Computed values

Task: estimate the transition-state theory on HSE06-D3(BJ)//r2SCAN+rVV10 result for the reaction [C4H8O]H* + Hf(NMe2)4 → [C4H8O]Hf(NMe2)3* + HNMe2 (Hf(NMe2)4 = tetrakis(dimethylamido)hafnium) at a full inhibitor layer of butanal (bound by butanal + H* → C4H9O*; 3.0 per nm²) on hydroxylated monoclinic ZrO<sub>2</sub> (-111) surface with a bridging OH density of 4.5 nm⁻² (1.33 nm² cell, gas at 10 Pa) (remark: not checked against measurements; from a constrained structure, not a true saddle; the top may be a constrained point on the way into the layer; with estimated vibrations).
Answer: log10 of the net rate per site in s⁻¹ at 150 °C, ignoring competing reactions -7.7, log10 of the net rate per site in s⁻¹ at 250 °C, ignoring competing reactions -7.6 and log10 of the net rate per site in s⁻¹ at 350 °C, ignoring competing reactions -7.6